{"compound": "zinc oxide", "system": "iridium on the zinc site, net spin 2 μB at charge +1 and 3 μB at charge 0", "method": "HISS", "remark": "a lower electronic state was found; one vibration describes it poorly; from an extrapolated curve; such barriers missed their lab check, and real ones can be far lower", "electron capture barrier from Marcus theory (initial charge state +1) [eV]": 0.21, "classical hole capture barrier at charge 0 from the configuration coordinate diagram [eV]": 0.91, "Marcus barrier for hole capture in charge state 0 [eV]": 0.07}
{"compound": "β-Ga2O3", "space_group": "C2/m", "system": "Ti on Ga's site next to a vacancy of O, on the Ga site with 6 O neighbours at a mean 2.00 Å and the O site with 4 Ga neighbours at a mean 2.01 Å, net spin 0 μB at charge +3 and 1 μB at charge +2", "method": "DD-r²SCAN", "remark": "one charge is never the lowest (negative U); the pair isn't bound at some charges; such barriers missed their lab check, and real ones can be far lower", "electron capture barrier from Marcus theory (initial charge state +3) [eV]": 0.23}
{"compound": "wurtzite GaN", "space_group": "P63mc", "system": "Li on Ga's site next to interstitial F, net spin 0 μB at charge -1 and 1 μB at charge -2", "method": "HSE06", "remark": "a lower electronic state was found; one vibration describes it poorly; from an extrapolated curve; such barriers missed their lab check, and real ones can be far lower", "electron capture barrier from Marcus theory (initial charge state -1) [eV]": 0.35, "Marcus barrier for hole capture in charge state -2 [eV]": 0.08}
{"compound": "beta-silicon nitride", "system": "boron on the silicon site next to carbon on the silicon site, net spin 1 μB at charge 0 and 0 μB at charge -1, in a metastable form at charge 0", "method": "HISS", "remark": "the pair isn't bound at some charges; such barriers missed their lab check, and real ones can be far lower", "Marcus barrier for hole capture in charge state -1 [eV]": 0.02}
{"compound": "c-indium oxide", "system": "rhenium on the indium site, on the In site with 6 O neighbours at a mean 2.18 Å, net spin 2 μB at charge +2 and 3 μB at charge +1, in a metastable form at charge +2", "method": "HISS", "remark": "the host also self-traps holes; such barriers missed their lab check, and real ones can be far lower", "Marcus barrier for hole capture in charge state +1 [eV]": 0.27}
{"compound": "4H-silicon carbide", "system": "fluorine on the carbon site next to a carbon vacancy defect, on the hexagonal site of C and the quasi-cubic site of C, net spin 1 μB at charge +2 and 0 μB at charge +1, in a metastable form at charge +2", "method": "HSE06", "remark": "it has rearranged away from the named sites; such barriers missed their lab check, and real ones can be far lower", "electron capture barrier from Marcus theory (initial charge state +2) [eV]": 1.39, "Marcus barrier for hole capture in charge state +1 [eV]": 0.00}
{"compound": "monoclinic hafnium oxide", "space_group": "P2₁/c, #14", "system": "aluminum on the hafnium site next to an oxygen vacancy defect, on the O site with 3 Hf neighbours at a mean 2.08 Å, net spin 0 μB at charge +1 and 1 μB at charge 0", "method": "HSE06", "remark": "such barriers missed their lab check, and real ones can be far lower", "electron capture barrier from Marcus theory (initial charge state +1) [eV]": 0.01}
{"compound": "zinc selenide", "system": "antisite selenium on the zinc sublattice, net spin 1 μB at charge +1 and 0 μB at charge 0", "method": "HSE06", "remark": "such barriers missed their lab check, and real ones can be far lower", "electron capture barrier from Marcus theory (initial charge state +1) [eV]": 1.07, "classical hole capture barrier at charge 0 from the configuration coordinate diagram [eV]": 0.08, "Marcus barrier for hole capture in charge state 0 [eV]": 0.00}
{"compound": "aluminum nitride", "system": "manganese on the aluminum site, net spin 3 μB at charge +1 and 4 μB at charge 0", "method": "DD-r²SCAN", "remark": "such barriers missed their lab check, and real ones can be far lower", "Marcus barrier for hole capture in charge state 0 [eV]": 0.21}
{"compound": "carbon", "space_group": "Fd3̄m, #227", "system": "aluminum–vacancy pair, net spin 0 μB at charge +1 and 1 μB at charge 0", "method": "DD-r²SCAN", "remark": "such barriers missed their lab check, and real ones can be far lower", "Marcus barrier for hole capture in charge state 0 [eV]": 0.51}
{"compound": "monoclinic ZrO2", "space_group": "P21/c", "system": "Mg on Zr's site, net spin 1 μB at charge +1 and 0 μB at charge 0", "method": "r²SCAN", "remark": "the same atoms are lower as another defect; from an extrapolated curve; such barriers missed their lab check, and real ones can be far lower", "electron capture barrier from Marcus theory (initial charge state +1) [eV]": 2.09}
{"compound": "silicon", "system": "substitutional germanium next to interstitial nitrogen, net spin 0 μB at charge +1 and 1 μB at charge 0", "method": "DD-r²SCAN", "remark": "other motions may carry the capture; such barriers missed their lab check, and real ones can be far lower", "electron capture barrier from Marcus theory (initial charge state +1) [eV]": 0.58}
{"compound": "disilicon dinitride oxide", "space_group": "Cmc2₁, #36", "system": "antisite nitrogen on the oxygen sublattice, net spin 2 μB at charge +1 and 1 μB at charge 0, in a metastable form at charge 0", "method": "DD-r²SCAN", "remark": "the carrier changes its orbital on the way; such barriers missed their lab check, and real ones can be far lower", "Marcus barrier for hole capture in charge state 0 [eV]": 0.00}
{"compound": "quartz (silica)", "space_group": "P3₂21, #154", "system": "phosphorus on the silicon site next to a silicon vacancy defect, net spin 1 μB at charge 0 and 0 μB at charge -1, in a metastable form at charge -1", "method": "HISS", "remark": "other motions may carry the capture; one vibration describes it poorly; such barriers missed their lab check, and real ones can be far lower", "electron capture barrier from Marcus theory (initial charge state 0) [eV]": 0.26}
{"compound": "zinc telluride", "system": "germanium on the zinc site, net spin 0 μB at charge +2 and 1 μB at charge +1", "method": "HISS", "remark": "such barriers missed their lab check, and real ones can be far lower", "electron capture barrier from Marcus theory (initial charge state +2) [eV]": 1.65, "classical hole capture barrier at charge +1 from the configuration coordinate diagram [eV]": 0.12, "Marcus barrier for hole capture in charge state +1 [eV]": 0.09}
{"compound": "gallium phosphide", "system": "rhodium on the gallium site, net spin 2 μB at charge 0 and 3 μB at charge -1, in a metastable form at charge 0", "method": "HSE06", "remark": "such barriers missed their lab check, and real ones can be far lower", "electron capture barrier from Marcus theory (initial charge state 0) [eV]": 1.79, "Marcus barrier for hole capture in charge state -1 [eV]": 0.74}